DFT results

compound; system; method; remark; energy of the initial state relative to the neutral dangling bond alone, H2 in the gas and a hole at the valence edge of InP [eV]
an In dangling bond (backed by two P and one O) near the interface of Al2O3 on In-terminated InP(001); 0.4 Å into the InP from interface 2, the lower cation-terminated (001) face of InP against Al2O3, total charge +1, reaction: In-H + H in a bond of the channel → bare In + H2; HISS; "one path at one site in one model; the bonds that change differ from those named; the reactants have a lower arrangement; not checked against measurements"; -0.99